Calculated properties

PET-OMat-S (machine-learned potential) run on B6P2AsSb3 (P3m1, trigonal) finished: bulk modulus B_0 = 118 GPa
rev-vdW-DF2 run on PdO2 (P6_3mc, hexagonal), +1% biaxial strain in the (0001) plane finished: softest optical mode frequency at q = 0 (negative if unstable) = 35.87 cm-1, mean κ_lat (T = 300 K) = 166.4 W m⁻¹ K⁻¹, lattice thermal conductivity κ_⊥ (normal to c) at 300 K = 247.8 W m⁻¹ K⁻¹, lattice contribution to the c-axis thermal conductivity at 300 K = 3.533 W m⁻¹ K⁻¹, isotopically pure lattice thermal conductivity κ_pure at 300 K, averaged over x, y and z = 199.0 W m⁻¹ K⁻¹